Calculated properties

At the PBEsol at r²SCAN's lattice level, a pair made of H at an interstitial site and H at an interstitial site (Hᵢ–Hᵢ) in alpha-Al₂O₃ (space group #167) (charge 0, Ci symmetry, local vibrational mode: the highest of 5, mainly a stretch of H-H) shows a harmonic wavenumber of 4438 cm-1.
According to r²SCAN+rVV10, a gain peak (mostly the antisymmetric deformation of CH3 bonded to C) in the infrared difference spectrum (after less before, reacting groups only, field normal to the surface, 20 cm-1 line width) of the step O-H* + Si(nPr)Cl3 → O-Si(nPr)Cl2* + HCl on α-cristobalite SiO2(101) with 4.9 single silanols per nm² (1.6 nm² cell) (remark: such values missed their lab check in r2SCAN+rVV10; the product may have lower forms) has a harmonic wavenumber of 1492 cm-1.
At the r²SCAN level, a pair made of O at an interstitial site and a substitutional Te impurity (Oᵢ–Te_Si) in diamond cubic Si (space group #227) (charge +2, C1 but nearly Cs symmetry, local vibrational mode: the 2nd highest of 2, mostly of atoms other than the defect's O) shows a harmonic wavenumber of 632 cm-1, a harmonic wavenumber (64-site cell, one k-point) of 644 cm-1 and a harmonic wavenumber (¹⁸O in place of ¹⁶O at the defect's O) of 631 cm-1.
At the RPBE at r²SCAN's lattice level, a pair made of H at an interstitial site and a substitutional Mg impurity at the Hf site (Hᵢ–Mg_Hf) in ordered Hf₀.₅Zr₀.₅O₂ (space group #7) (polar orthorhombic phase, Hf and Zr in alternate (001) planes, charge -1, C1 symmetry, local vibrational mode: the 2nd highest of 2, a bend or wag of H across its bond to O) shows a harmonic wavenumber of 861 cm-1.
According to r²SCAN, N at an interstitial site (Nᵢ) in monoclinic HfO₂ (space group #14) (charge 0, at a 3-fold site of O, C1 symmetry, local vibrational mode: the only one, mainly a stretch of O-N) (remark: its lab check passed, but had no case like this) has a harmonic wavenumber of 996 cm-1, a harmonic wavenumber (¹⁵N in place of ¹⁴N at the defect's N) of 980 cm-1 and a harmonic wavenumber (¹⁸O in place of ¹⁶O at an O 1.40 Å from the defect's N) of 968 cm-1.
At the ωB97X-D3(BJ) level, gaseous MnOBr2⁺ (quintet, rearranged, cation of: dibromooxomanganese) shows a harmonic wavenumber (mode 1 of 6 in ascending order) of 52 cm-1, a harmonic wavenumber (mode 2 of 6 in ascending order) of 62 cm-1, a harmonic wavenumber (mode 3 of 6 in ascending order) of 168 cm-1, a harmonic wavenumber (mode 4 of 6 in ascending order) of 395 cm-1, a harmonic wavenumber (mode 5 of 6 in ascending order) of 576 cm-1 and a harmonic wavenumber (mode 6 of 6 in ascending order) of 699 cm-1.
At the r²SCAN+rVV10 level, the band of the antisymmetric C-H stretch of CH3 bonded to N (the 3rd highest in wavenumber of 3 such; 4 modes per cell) at the reacting site after the step N-H* + HfCp(NMe2)3 → N-Hf(C5H5)(NMe2)2* + HNMe2 on β-Si₃N₄(0001) with 6.0 NH₂/nm² and 6.0 NH/nm² (A_cell = 1.5 nm²) (remark: such values missed their lab check in r2SCAN+rVV10; the product may have lower forms) shows a harmonic wavenumber (intensity-weighted mean) of 2961 cm-1, an anharmonic wavenumber (Morse estimate) of 2829 cm-1 and a harmonic wavenumber with D in place of H of 2189 cm-1.
At the r²SCAN level, a pair made of the O vacancy and a substitutional Al impurity at the Ga site (V_O–Al_Ga) in indium gallium zinc oxide (InGaZnO₄) (space group #10) (Ga and Zn ordered in rows, charge +2, C1 symmetry, local vibrational mode: the highest of 4, mainly a stretch of O-Al) (remark: its lab check passed, but had no case like this; the structure may be metastable in r2SCAN) shows a harmonic wavenumber of 816 cm-1 and a harmonic wavenumber (¹⁸O in place of ¹⁶O at an O 1.73 Å from the defect's Al) of 792 cm-1.